r²SCAN run on Ir2NaB2 in I4/mmm finished: E_form = -0.31 eV/atom